Calculated properties

Task: estimate the DFT (PBEsol) result for MoP (I4_1md).
Answer: D(E) averaged from about 0.2 eV below to about 0.2 eV above E_F 0.590 states/eV per atom and average electron speed at the Fermi level 4.088 10⁵ m/s

Q: What does DFT (PBE) give for a 2D slab of ReSSe?
A: The D(E) averaged from about 0.2 eV below to about 0.2 eV above E_F is 0.701 states/eV per atom and the mean in-plane stiffness (2D Young's modulus) is 86.17 N/m.

Q: What does DFT (LDA) give for MnCoS2 (R-3m)?
A: The D(E) averaged from about 0.2 eV below to about 0.2 eV above E_F is 0.787 states/eV per atom, the average electron speed at the Fermi level is 2.944 10⁵ m/s, the spin polarization near E_F is -44.82 % and the highest spin magnetic moment among all atomic sites is 3.640 μB.

Q: What does DFT (PBE) give for PtNi6Al (P4/mmm)?
A: The D(E) averaged from about 0.2 eV below to about 0.2 eV above E_F is 1.396 states/eV per atom, the spin polarization near E_F is -55.97 % and the highest spin magnetic moment among all atomic sites is 0.343 μB.

Q: What does optB88-vdW give for CrVS2Se2 (P3m1)?
A: The D(E) averaged from about 0.2 eV below to about 0.2 eV above E_F is 0.262 states/eV per atom, the spin polarization near E_F is -35.99 % and the highest spin magnetic moment among all atomic sites is 0.942 μB.

Q: What does DFT (r2SCAN) give for TiW (P2_1/m) (+1.5% (001) biaxial strain)?
A: The D(E) averaged from about 0.2 eV below to about 0.2 eV above E_F is 1.072 states/eV per atom, the average electron speed at the Fermi level is 3.464 10⁵ m/s, the E_strained − E_unstrained is 5.442 meV per atom and the mean in-plane stress σ_∥ (positive = tensile) is 3.653 GPa.

Task: estimate the DFT (r2SCAN) result for Zn4ZrSb2As2 (P4/mmm) (-3% (001) biaxial strain).
Answer: D(E) averaged from about 0.2 eV below to about 0.2 eV above E_F 0.292 states/eV per atom and mean in-plane stress σ_∥ (positive = tensile) -4.194 GPa

Q: What does DFT (LDA) give for VHI (P63/mmc) (at 4 GPa)?
A: The D(E) averaged from about 0.2 eV below to about 0.2 eV above E_F is 1.109 states/eV per atom, the spin polarization near E_F is 99.98 % and the highest spin magnetic moment among all atomic sites is 2.508 μB.

Task: estimate the DFT (PBEsol) result for TaPtGe (P4/nmm).
Answer: D(E) averaged from about 0.2 eV below to about 0.2 eV above E_F 0.662 states/eV per atom

Q: What does DFT (PBEsol) give for ScPt3 (Pm-3m) (fixed YPt3 cell)?
A: The D(E) averaged from about 0.2 eV below to about 0.2 eV above E_F is 0.753 states/eV per atom, the average electron speed at the Fermi level is 3.633 10⁵ m/s, the orientationally averaged unscreened plasma frequency is 4.622 eV and the directionally averaged resistivity–mean free path product is 10.32 10⁻¹⁶ Ω m².

Q: What does DFT (PBE) give for HfWMo2N4 (P2/m) (+1.5% (100) biaxial strain)?
A: The D(E) averaged from about 0.2 eV below to about 0.2 eV above E_F is 0.454 states/eV per atom, the E_strained − E_unstrained is 9.809 meV per atom and the mean in-plane stress σ_∥ (positive = tensile) is 9.936 GPa.

Q: What does WC give for InGaNAs (R3m)?
A: The D(E) averaged from about 0.2 eV below to about 0.2 eV above E_F is 0.110 states/eV per atom.